Q: What does hybrid DFT (HSE06) give for Ag3InGa2Se6 (C2/m) (remark: doubtful: it includes the strain energy of another functional's geometry)?
A: The energy of mixing from AgInSe2 and AgGaSe2 in the R-3m structure is 5.447 meV/atom.